Simulation summary

compound, space group, case, method, result
CuAu-ordered GaP₀.₅As₀.₅, P-4m2, "(001) biaxial strain, ε = -2%", WC, "strain energy 7.094 meV/atom; average in-plane normal stress (+ tensile, − compressive) -2.674 GPa"
hexagonal CsSrCO₃F, P-6m2, "under biaxial strain of -3% in the (11-20) plane, other dimensions fixed", DFT (r2SCAN), "strain energy 14.03 meV/atom; average in-plane normal stress (+ tensile, − compressive) -4.191 GPa"
hexagonal CaCdPH, P6₃mc, "(0001) biaxial strain, ε = +1%", PET-OMat-S (machine-learned potential), "strain energy 1.223 meV/atom; average in-plane normal stress (+ tensile, − compressive) 1.002 GPa"
monoclinic ordered K₂PtTe₁.₅Se₀.₅, Cm, "(100) biaxial strain, ε = +0.8%", MACE-MPA-0 (machine-learned potential), "strain energy 0.742 meV/atom; average in-plane normal stress (+ tensile, − compressive) 0.458 GPa"
corundum-type V2O3, R-3c, +0.5% biaxial strain in the (11-20) plane, MACE-MPA-0 (machine-learned potential), "strain energy 0.396 meV/atom; average in-plane normal stress (+ tensile, − compressive) 1.217 GPa"
triclinic C₈H₁₀N₂O₆, P1, "uniaxial strain ∥ [100]: +2.4%, transverse dimensions constant", r2SCAN+D3(BJ), "strain energy 0.649 meV/atom; σ (uniaxial, tension positive) 0.987 GPa"
monoclinic ordered In₀.₅Ga₁.₅Al₂NP₃, Cm, applied [100]–[010] shear of +1.2%, MACE-MPA-0+D3(BJ) (machine-learned potential), strain energy 0.254 meV/atom; shear stress τ 0.365 GPa
SrCu6F8, R-3, +1.5% biaxial strain in the (0001) plane, DFT (r2SCAN), "strain energy 1.000 meV/atom; average in-plane normal stress (+ tensile, − compressive) 1.131 GPa"
L12 Ni₃Fe, Pm-3m, "(111) biaxial strain, ε = +1.5%", MACE-MPA-0 (machine-learned potential), "strain energy 6.345 meV/atom; average in-plane normal stress (+ tensile, − compressive) 5.858 GPa"
orthorhombic caesium lead bromide, Cmcm, "ε_[100] = +1%, uniaxial", DFT-PBEsol, "strain energy 0.230 meV/atom; σ (uniaxial, tension positive) 0.204 GPa"
triclinic C₄H₂₀Cl₆Ir₂O₆, P-1, "(001) biaxial strain, ε = +0.8%", r2SCAN+D3(BJ)-ATM, "strain energy 0.088 meV/atom; average in-plane normal stress (+ tensile, − compressive) 0.185 GPa"
chalcopyrite zinc silicon diarsenide, -, "(110) biaxial strain, ε = -1.2%", PET-OMat-S+D3(BJ) (machine-learned potential), "strain energy 2.988 meV/atom; average in-plane normal stress (+ tensile, − compressive) -1.894 GPa"
monoclinic niobium(IV) telluride, C2/m, "(100) biaxial strain, ε = -1%", PET-OMat-S (machine-learned potential), "strain energy 1.093 meV/atom; average in-plane normal stress (+ tensile, − compressive) -0.669 GPa"
tetragonal PdCu₈, I4/mmm, "ε_[001] = +1.2%, uniaxial", PET-OMAD-S (machine-learned potential), "strain energy 0.415 meV/atom; σ (uniaxial, tension positive) 0.970 GPa"
tetragonal FeCoNi₂, I4/mmm, "(001) biaxial strain, ε = -2.4%", PET-OMat-S (machine-learned potential), "strain energy 13.03 meV/atom; average in-plane normal stress (+ tensile, − compressive) -8.379 GPa"
monoclinic Ir₂SbAsS₂, P2₁, applied [100]–[010] shear of +4.5%, PET-OMAD-S (machine-learned potential), strain energy 8.652 meV/atom; shear stress τ 3.614 GPa